Calculated properties

We ran MACE-MPA-0 (machine-learned potential) on a Bi-on-Sn substitution (Bi(Sn)) in HfSnS₂Te₂ [P3m1] (-0.5% (0001) epitaxial strain, dopant fraction 1/4) (remark: doubtful: it includes the strain energy of another functional's geometry) and found that its substitution energy E_sub is 0.49 eV.